According to SevenNet-l3i5 (machine-learned potential), orthorhombic intermetallic TiNi₅ [Cmmm, orthorhombic] has a lowest optical phonon at the zone centre (negative if imaginary) of 157.2 cm⁻¹.
At the PBEsol level, tetragonal intermetallic TiPt₇ [I4/mmm, tetragonal] shows a lowest optical phonon at the zone centre (negative if imaginary) of 84.49 cm⁻¹.
According to MACE-MPA-0 (machine-learned potential), orthorhombic Cu₂GeSe₂Te [Imm2, orthorhombic] has a lowest optical phonon at the zone centre (negative if imaginary) of 53.25 cm⁻¹.
At the MEAM (force field) level, V8Ni [I4/mmm] shows a lowest optical phonon at the zone centre (negative if imaginary) of 121.2 cm⁻¹.
At the PBEsol level, rhombohedral magnesium bismuth oxide (MgBiO₃) [R3̄, rhombohedral] shows a lowest optical phonon at the zone centre (negative if imaginary) of 97.19 cm⁻¹.
According to PET-OMat-S (machine-learned potential), Ti3Co2 [P4/mmm] has a lowest optical phonon at the zone centre (negative if imaginary) of 65.46 cm⁻¹.
At the LDA level, Co2Cu2Al [I4/mmm] shows a lowest optical phonon at the zone centre (negative if imaginary) of 174.0 cm⁻¹.
According to PBEsol, trigonal intermetallic Mg₃IrCu₂ [P3̄m1, trigonal] has a lowest optical phonon at the zone centre (negative if imaginary) of 55.27 cm⁻¹.
At the PBEsol level, monoclinic scandium indium gallium nitride (Sc₂InGa₂N₅) [C2/m, monoclinic] shows a lowest optical phonon at the zone centre (negative if imaginary) of -63.81 cm⁻¹, a mean electronic relative permittivity of 9.322 and a long-wavelength refractive index (mean over directions) of 3.053.
According to PET-OMat-S+D3(BJ) (machine-learned potential), tetragonal Cd₃Zn₂S₃Te₂ [I4̄m2, tetragonal] has a lowest optical phonon at the zone centre (negative if imaginary) of 31.28 cm⁻¹.
At the PET-OMat-S (machine-learned potential) level, monoclinic Ga₂BP₃ [Cm, monoclinic] shows a lowest optical phonon at the zone centre (negative if imaginary) of 101.2 cm⁻¹.
According to PBEsol, hexagonal Ti₂PBi [P6₃/mmc, hexagonal] has a lowest optical phonon at the zone centre (negative if imaginary) of 71.08 cm⁻¹.
According to PBEsol, Co3Cu5 [R-3m] has a lowest optical phonon at the zone centre (negative if imaginary) of 49.52 cm⁻¹.
At the SevenNet-l3i5 (machine-learned potential) level, Zr2TaMoC4 [R3m] shows a lowest optical phonon at the zone centre (negative if imaginary) of 76.42 cm⁻¹.
At the PET-OMAD-S (machine-learned potential) level, orthorhombic intermetallic MgHf₂In₃ [Cmmm, orthorhombic] shows a lowest optical phonon at the zone centre (negative if imaginary) of 88.58 cm⁻¹.
At the PBEsol level, orthorhombic CdHg₄Se₃Te₂ [Imm2, orthorhombic] shows a lowest optical phonon at the zone centre (negative if imaginary) of 16.90 cm⁻¹.
At the PET-MAD-S 1.6 (machine-learned potential) level, Rh4Pt5 [I4/mmm] shows a lowest optical phonon at the zone centre (negative if imaginary) of 100.2 cm⁻¹.
According to SevenNet-l3i5 (machine-learned potential), Cs2AgRhF6 [Fm-3m] has a lowest optical phonon at the zone centre (negative if imaginary) of 64.00 cm⁻¹.
At the MACE-MPA-0 (machine-learned potential) level, orthorhombic intermetallic CaAg₂Ga [Pnma, orthorhombic] shows a lowest optical phonon at the zone centre (negative if imaginary) of 21.94 cm⁻¹.
At the PBEsol level, cubic intermetallic MnRuNiGa [F4̄3m, cubic] shows a lowest optical phonon at the zone centre (negative if imaginary) of 196.9 cm⁻¹.
According to PBEsol, tetragonal yttrium hafnium nitride (Y₄HfN₅) [I4/m, tetragonal] has a lowest optical phonon at the zone centre (negative if imaginary) of 62.55 cm⁻¹.
According to rVV10, monoclinic tantalum palladium nickel telluride (TaPdNiTe₃) [P2₁/m, monoclinic] has a lowest optical phonon at the zone centre (negative if imaginary) of 40.33 cm⁻¹.
According to PET-MAD-S 1.6 (machine-learned potential), tetragonal intermetallic BaMgAu₂Ga [I4̄m2, tetragonal] (remark: doubtful: it relaxed to a cell whose proportions differ from the given one's by over 8%) has a lowest optical phonon at the zone centre (negative if imaginary) of 63.76 cm⁻¹.
At the PBEsol level, La3FeGa3Ge2 [P-62m] shows a lowest optical phonon at the zone centre (negative if imaginary) of 73.74 cm⁻¹.